Calculated properties

amorphous SiO2 with 4.1 OH per nm², reaction O-Si(OMe)3* + H2O → O-Si(OH)(OMe)2* + MeOH (co-reactant's ligand exchange; following O-H* + Si(OMe)4 → O-Si(OMe)3* + MeOH; the grafted Si is bonded to one O of the surface), 1.45 nm² cell; transition-state theory on ωB97M-V//r2SCAN+rVV10 (remark: r2SCAN+rVV10 missed its lab check on barriers; a higher saddle may lie on the way; one patch of a glass that a learned potential made); lg(r/s⁻¹) per free surface site, gas → TS, 1 Torr, 100 °C: -8.1; lg(r/s⁻¹) per free surface site, gas → TS, 1 Torr, 200 °C: -6.2; lg(r/s⁻¹) per free surface site, gas → TS, 1 Torr, 300 °C: -5.0; lg(r/s⁻¹) per free surface site, gas → TS, 1 Torr, 400 °C: -4.1; log10 k_ads→TS (k in s⁻¹) at 100 °C: -3.2; log10 k_ads→TS (k in s⁻¹) at 200 °C: -0.2
Ta(NMe2)5 adsorbed on hydroxylated bixbyite In2O3(111), with 3.4 bridging OH per nm², intact molecule, surface coverage 0.56 nm^-2; HSE06-D3//r2SCAN+rVV10 (remark: not checked against measurements; the gap nearly closes, so it's sensitive to the cell and method; a bond of the surface opens); binding energy to the surface (negative if bound): -1.52 eV
A-type La₂O₃, Y substitutional on La complexed with an O-site vacancy, charge -1, spin 1/2, on the O site with 6 La at a mean 2.73 Å, about C1 symmetry, nucleus: La with 7 O at 2.31 to 2.76 Å, 6.74 Å from the atom with the most spin; r2SCAN on HSE06 geometries (remark: this charge is never the stable one; the defect's images may have set the spin's place); Voronoi atomic spin population ρ: 0.008 electrons
α-Al₂O₃ [R3̄c, #167], Y substitutional on Al complexed with an Y substitutional on Al, charge 0, atom: Y with 7 O at 2.06 to 3.04 Å, part of the defect; r2SCAN ΔSCF (remark: such values missed their lab check, which had only other elements); Y 3d BE shift referenced to the yttrium-on-aluminum defect with charge 0: -0.03 eV; initial-state component of the Y 3d XPS chemical shift, referenced to yttrium substituting for aluminum in the 0 charge state: -0.01 eV; Y 3d XPS shift due to final-state effects (referenced to yttrium substituting for aluminum in the 0 charge state): -0.02 eV
polar orthorhombic (Pca21) HfO2 with Al on 6.25% of the cation sites and Ta on 6.25% of the cation sites, clamped to the polar phase's (001) plane at 0% biaxial strain, in its own lowest orientation, one quasi-random Hf28Al2Ta2O64 cell; HSE06 on r2SCAN+rVV10 geometries (remark: not checked against measurements); ΔE_HOMO relative to the polar Pca2_1 film, aligned at the anions: 0.00 eV; conduction band minimum relative to that of the polar Pca21 film (aligned at the anions): 0.00 eV
orthorhombic (Pca2_1) HfO₂(001) ferroelectric capacitor with Mo(110) electrodes at zero bias, 8 cation planes thick, bcc Mo strained to fit the film, abrupt single-domain model, polarization counted from cubic fluorite, with 1/2 H added for each outermost cation at its top interface, at the bottom electrode; LDA on r2SCAN+rVV10 geometries (remark: the same calculation in r2SCAN+rVV10 missed its lab check; includes any change in the interface's bonding); change in the interfacial barrier EC − EF on ferroelectric switching (P away from minus toward the electrode): -0.43 eV
4H-SiC, Ag substitutional on Si, 4H polytype, charge 0, spin 3/2, on the hexagonal site of Si, about C3v symmetry, nucleus: Si with 4 C at 1.85 to 1.88 Å, 3.12 Å from the atom with the most spin, mean of 3 alike; DD-PBE0 on HSE06 geometries (remark: the isotropic part lacks core polarization); ²⁹Si isotropic hf coupling (Axx + Ayy + Azz)/3: 4.16 MHz; ²⁹Si anisotropic HFCC A_aniso (A∥ = A_iso + 2A_aniso): -0.21 MHz
lone Cu adatom on stepped Zr(0001) at the B step (triangular microfacet); DFT-PBEsol; step attachment energy at the ascending step edge, relative to the terrace (negative if bound to the step): -0.453 eV
an extra Re atom in amorphous Ru37Ta37N26, relaxed from the largest voids, mean over sites; PBEsol on r2SCAN geometries (remark: the same calculation in r2SCAN missed its lab check; a learned potential made the glass; single hops understate the barrier to diffusion); activation energy of the lowest-barrier elementary jump: 1.47 eV; saddle-point solution energy of the lowest-barrier hop vs. bulk Re: 2.90 eV
hydrogenated amorphous SiC with 42 atomic percent hydrogen (simulated as Si₄₀C₄₄H₆₀), reaction Si-CH3 + CH3OH → Si-OCH3 + CH4 of one molecule with one Si-CH3 bond, one representative 1.88 Å Si–C bond, attacked Si bonded to 4 C, leaving C bonded to 3 H and 1 Si at 106°, 108° and 120° to the bond, product state; r2SCAN+rVV10 (remark: the glass is a bond-switching model); Si–O distance (attacked atom to the molecule's O): 1.66 Å
atomic N adsorbed on bare Ge(111), with adatoms and rest atoms (2×2), coverage 0.60 per nm²; HSE06-D3//r2SCAN+rVV10 (remark: the same calculation in r2SCAN+rVV10 missed its lab check; a bond of the surface opens); binding energy to the surface (negative if bound): -3.77 eV; adsorption energy referenced to half a gas-phase N₂ molecule: 1.13 eV
the reaction COOH* → CO2* + H* on Ru(10-15) precovered with 8.9 CO per nm², 1.35 nm² cell; optB88-vdW//rev-vdW-DF2 (remark: not checked against measurements; the layer rearranges into a higher form than its reference, and a lower one may exist; the search may have missed a lower arrangement of the layer); ΔE of reaction with adsorbates at infinite separation: -0.05 eV